DFT results

Calculations on Cu₂SnP₂(112̄0) [No. 164] (slab thickness = 7.6 Å) with rev-vdW-DF2 yield a density of states within about 0.2 eV of the Fermi energy of 0.471 states/eV per atom.
With r²SCAN, we obtain for the (100) surface of Ca2Pd2In3 [C2/m] (9.5 Å film) a density of states within about 0.2 eV of the Fermi energy of 0.555 states/eV per atom.
With r2SCAN+SOC, we obtain for the (100) surface of CaMgIn [Pnma] (7.7 Å film) a density of states within about 0.2 eV of the Fermi energy of 0.542 states/eV per atom.
Calculations on vanadium aluminium carbide [No. 160] with mBEEF yield a density of states within about 0.2 eV of the Fermi energy of 0.534 states/eV per atom and an average band velocity magnitude at EF of 3.314 10⁵ m/s.
Calculations on AuSn₄Sb₂(100) [No. 12] (slab thickness = 11.9 Å) with vdW-DF (remark: doubtful) yield a density of states within about 0.2 eV of the Fermi energy of 0.415 states/eV per atom.
With r²SCAN, we obtain for V₂PtSi₂(100) [No. 127] (slab thickness = 9.3 Å) a density of states within about 0.2 eV of the Fermi energy of 0.783 states/eV per atom.
With r2SCAN+SOC, we obtain for LaYBiTe(112̄0) [No. 160] (slab thickness = 9.0 Å) a density of states within about 0.2 eV of the Fermi energy of 0.584 states/eV per atom.
With MS-PBEl, we obtain for NbWMo₂(110) [No. 216] (slab thickness = 9.0 Å) (remark: doubtful) a density of states within about 0.2 eV of the Fermi energy of 0.711 states/eV per atom.